CsSnSb in #44 was studied in r2SCAN+rVV10, where its cell volume per atom equals 40 Å³ per atom. BaIr₂Al₉ in #191 was studied in phonons alone in r2SCAN, at 300 K, where its electron MFP at 300 K equals 18.7 nm. Within r2SCAN meta-GGA, LaAuO3 in Pnma (temperature: 300) is found to have a LTC in the direction of easiest heat flow at 300 K from the phonon Boltzmann equation at the r2SCAN level of 6.22 W/m-K, a κ_lat along the lowest-conductivity axis (T = 300 K, r²SCAN) of 1.89 W/m-K, a κL,max/κL,min (r2SCAN, 300 K) of 3.3, an isotopically pure average lattice thermal conductivity at 300 K (r2SCAN, BTE) of 4.15 W/m-K, a mean relative phonon linewidth at 300 K (r2SCAN) of 2.1 % and a relative coherence contribution to the lattice thermal conductivity at 300 K (BTE, r2SCAN) of 7 %. LiAuAs in F-43m was studied in r2SCAN, from the optical spectrum, where its Drude plasma frequency equals 6.18 eV.